intermetallic NbMoPd (space group P4/nmm, tetragonal) was studied in SCAN, where its density of electronic states g(E) within roughly 0.2 eV on either side of the Fermi level equals 0.609 states/eV per atom. Within r2SCAN+SOC, Y2PdAg (space group P4/mmm) (-2% biaxial strain in the (110) plane) is found to have an atomic volume of 22.2 A^3/atom. intermetallic Ti3Ga (space group Cmcm, orthorhombic) (lattice fixed to that of Ti3Si) was studied in r2SCAN meta-GGA, where its ⟨d_NN⟩ equals 2.745 Å and its average of the 12 shortest interatomic distances from the Ga site equals 2.786 Å. Within PET-OMat-S (machine-learned potential), FeAlGe (space group P4/nmm) (+2.25% shear strain between [110] and [001]) is found to have an E_strained − E_unstrained of 1.348 meV/atom and a σ_shear of 1.350 GPa. Cs4Ag2TaNbSe8 (space group F222, orthorhombic) was studied in r2SCAN meta-GGA, where its atomic volume equals 36.2 A^3/atom. Al4P2AsSb (space group Pmm2, orthorhombic) (pressure: 1 GPa) was studied in GGA-PBEsol, where its atomic volume equals 22.7 A^3/atom. ordered Zn0.25Hg0.75Se (space group P-43m, cubic) was studied in GGA-PBEsol, where its highest zone-center phonon frequency of the computed cell equals 196.1 cm-1 and its ΔE_mix vs. F-43m ZnSe and F-43m HgSe equals 10.93 meV/atom. Within GGA-PBEsol, Na2LiAg3C6 (sodium lithium silver carbide) (space group R32, rhombohedral) (+0.75% [11-20] uniaxial strain) is found to have an atomic volume of 19.6 A^3/atom. Within r2SCAN meta-GGA, Ti6Si2As (space group P-62m, hexagonal) is found to have an intrinsic resistivity at 300 K of 30.9 uOhm cm. intermetallic Zr4WCr (space group P4/mmm, tetragonal) (lattice fixed to that of Ta4WCr) was studied in GGA-PBEsol (remark: doubtful), where its net magnetic moment μ equals 0.10 μB per atom. Within r2SCAN meta-GGA, TiIr7 (space group Fm-3m) is found to have an atomic volume of 14.2 A^3/atom. Within OFR2, Mn5Fe (space group P-62m) is found to have a formation enthalpy of 0.08 eV per atom. Within HSE06 hybrid DFT, Sr4MgS5 (strontium magnesium sulfide) (space group I4/mmm, tetragonal) is found to have a calculated band-gap energy of 3.25 eV. Within r2SCAN+D3(BJ), Cd2AsCl (space group I-42d, tetragonal) is found to have a calculated E_g^dir of 1.051 eV. Within rigid-ion Morse (force field), TiSiO4 (space group I-4m2, tetragonal) is found to have an atomic volume of 10.2 A^3/atom. Within r2SCAN meta-GGA, ordered Mg0.75Zn0.25Te (space group Pmm2, orthorhombic) is found to have an atomic volume of 32.5 A^3/atom. Within PET-MAD-S 1.6 (machine-learned potential), Al4P3Bi (space group R3m) is found to have a G_VRH of 36.57 GPa, a Young's modulus (Voigt–Reuss–Hill average) of 93.28 GPa, an elastic stiffness c11 of 121.2 GPa, an elastic stiffness c12 of 46.35 GPa, an elastic stiffness c13 of 36.64 GPa and an elastic stiffness c33 of 141.7 GPa. Within HSE06 hybrid DFT, intermetallic Y2Au2Ga (space group Cmmm, orthorhombic) is found to have a density of electronic states g(E) within roughly 0.2 eV on either side of the Fermi level of 0.440 states/eV per atom. Within MACE-MPA-0 (machine-learned potential), B2Al2N3As (space group Cmm2, orthorhombic) (remark: without LO-TO splitting) is found to have an ω_max(Γ) of 764 cm-1. Within r2SCAN meta-GGA, Pb5CdSe3Te3 (space group P3m1, trigonal) is found to have an atomic volume of 30.8 A^3/atom. Within OFR2, Hf2NbN2 (space group R-3m) is found to have a formation enthalpy of -1.37 eV per atom. Cr3Si-type Ti3Pt (biaxially strained by +1% in the (111) plane) was studied in r2SCAN meta-GGA, where its density of electronic states g(E) within roughly 0.2 eV on either side of the Fermi level equals 1.181 states/eV per atom, its E_strained − E_unstrained equals 1.805 meV/atom and its average in-plane normal stress (+ tensile, − compressive) equals 1.952 GPa. Within HSE06+D3, Sr2TeI2 (space group P-3m1, trigonal) (biaxially strained by -1% in the (0001) plane) is found to have a calculated band-gap energy of 3.50 eV. intermetallic BaInAl (space group I4/mmm, tetragonal) was studied in WC, where its density of electronic states g(E) within roughly 0.2 eV on either side of the Fermi level equals 0.590 states/eV per atom. ScInSb2Te6 (space group Imm2, orthorhombic) was studied in r2SCAN meta-GGA, where its lowest optical phonon frequency at Γ (imaginary shown as negative) equals -28.77 cm-1. Within PET-OMat-S (machine-learned potential), HfTa2W3 (space group P-3m1) is found to have a bulk elastic modulus of 210 GPa. Ga2O3 (gallium oxide) (space group Ia-3, cubic) (pressure: 3 GPa) was studied in HSE06 hybrid DFT, where its calculated band-gap energy equals 4.45 eV. As measured, Ga2O3 (C2/m) at ambient pressure has a band gap of 4.9 eV (direct). intermetallic Y3ZnCu2 (space group P4/mmm, tetragonal) was studied in r2SCAN meta-GGA, where its calculated band-gap energy equals 0.00 eV. Within GGA-PBEsol, Rb2TaNbO6 (space group R3m) is found to have an average electron effective mass of 0.62 m0. Within optB86b-vdW, Ti2AlN (space group P63/mmc) is found to have a density of electronic states g(E) within roughly 0.2 eV on either side of the Fermi level of 0.472 states/eV per atom. intermetallic TaMo5Pt2 (space group P-4m2, tetragonal) was studied in DFT-LDA, where its density of electronic states g(E) within roughly 0.2 eV on either side of the Fermi level equals 1.084 states/eV per atom. Within MACE-MPA-0 (machine-learned potential), intermetallic Zr4AuCu (space group Cmmm, orthorhombic) is found to have an atomic volume of 20.4 A^3/atom.